{"formula": "monoclinic C₁₂H₁₂N₆O₂", "sg": "No. 14", "xc": "r²SCAN+rVV10", "distance between the nearest carbon and hydrogen atoms [Å]": 1.08, "distance between the nearest carbon and nitrogen atoms [Å]": 1.29, "distance between the nearest carbon and oxygen atoms [Å]": 1.37}
{"formula": "Yb2CoRuO6", "sg": "P-1", "xc": "r²SCAN+U", "distance between the nearest ruthenium and oxygen atoms [Å]": 1.96, "distance between the nearest cobalt and oxygen atoms [Å]": 2.02, "distance between the nearest ytterbium and oxygen atoms [Å]": 2.22}
{"formula": "orthorhombic Ba₄CuZn₂Si₂₀", "sg": "No. 40", "xc": "r2SCAN", "distance between the nearest copper and silicon atoms [Å]": 2.36, "nearest-neighbour Si–Si distance [Å]": 2.37, "distance between the nearest zinc and silicon atoms [Å]": 2.45, "distance between the nearest barium and silicon atoms [Å]": 3.30}
{"formula": "cubic ordered Cs₀.₂₅Li₀.₇₅SrCl₃", "sg": "No. 204", "xc": "r²SCAN+rVV10", "distance between the nearest lithium and chlorine atoms [Å]": 2.51, "distance between the nearest strontium and chlorine atoms [Å]": 2.86, "distance between the nearest cesium and chlorine atoms [Å]": 3.78}
{"formula": "orthorhombic BaInSn₄", "sg": "No. 71", "xc": "r2SCAN", "nearest-neighbour Sn–Sn distance [Å]": 2.94, "distance between the nearest indium and tin atoms [Å]": 3.30, "distance between the nearest barium and tin atoms [Å]": 3.70}
{"formula": "rhombohedral K₄CaPu₃O₈", "sg": "No. 166", "xc": "r2SCAN", "distance between the nearest plutonium and oxygen atoms [Å]": 2.33, "distance between the nearest calcium and oxygen atoms [Å]": 2.43, "distance between the nearest potassium and oxygen atoms [Å]": 2.75}
{"formula": "SrRuRhSi2", "sg": "I-4m2", "xc": "r2SCAN", "distance between the nearest rhodium and silicon atoms [Å]": 2.37, "distance between the nearest ruthenium and silicon atoms [Å]": 2.37, "distance between the nearest strontium and silicon atoms [Å]": 3.30}
{"formula": "rhombohedral Ag₇Sb₉O₂₅", "sg": "No. 160", "xc": "r2SCAN", "distance between the nearest antimony and oxygen atoms [Å]": 1.95, "distance between the nearest silver and oxygen atoms [Å]": 2.44}
{"formula": "orthorhombic Mg₃Hf₂Ni₂", "sg": "No. 65", "xc": "r2SCAN", "nearest-neighbour Ni–Ni distance [Å]": 2.52, "distance between the nearest magnesium and nickel atoms [Å]": 2.60, "distance between the nearest hafnium and nickel atoms [Å]": 2.63, "nearest-neighbour Mg–Mg distance [Å]": 3.08}
{"formula": "hexagonal TbPt₂In", "sg": "No. 194", "xc": "r2SCAN", "distance between the nearest platinum and indium atoms [Å]": 2.75, "distance between the nearest terbium and platinum atoms [Å]": 2.99}
{"formula": "triclinic C₁₇H₁₅N₃", "sg": "No. 2", "xc": "r²SCAN+rVV10", "distance between the nearest carbon and hydrogen atoms [Å]": 1.08, "distance between the nearest carbon and nitrogen atoms [Å]": 1.16, "nearest-neighbour C–C distance [Å]": 1.38}
{"formula": "orthorhombic Fe₆AlGe", "sg": "No. 65", "xc": "r2SCAN", "distance between the nearest iron and aluminum atoms [Å]": 2.56, "nearest-neighbour Fe–Fe distance [Å]": 2.57, "distance between the nearest iron and germanium atoms [Å]": 2.57}
{"formula": "hexagonal Ca₂MgRh₃", "sg": "No. 194", "xc": "r2SCAN", "nearest-neighbour Rh–Rh distance [Å]": 2.66, "distance between the nearest magnesium and rhodium atoms [Å]": 2.67, "nearest-neighbour Ca–Ca distance [Å]": 3.05}
{"formula": "orthorhombic BPS₄", "sg": "No. 16", "xc": "r²SCAN+rVV10", "distance between the nearest boron and sulfur atoms [Å]": 1.93, "distance between the nearest phosphorus and sulfur atoms [Å]": 2.05}
{"formula": "tetragonal Li₂YAsO", "sg": "No. 123", "xc": "r2SCAN", "distance between the nearest lithium and oxygen atoms [Å]": 2.05, "distance between the nearest yttrium and oxygen atoms [Å]": 2.28, "distance between the nearest yttrium and arsenic atoms [Å]": 2.89}
{"formula": "BaEuAg2P2", "sg": "P-3m1", "xc": "r2SCAN", "distance between the nearest silver and phosphorus atoms [Å]": 2.56, "distance between the nearest europium and silver atoms [Å]": 3.21, "distance between the nearest barium and phosphorus atoms [Å]": 3.43}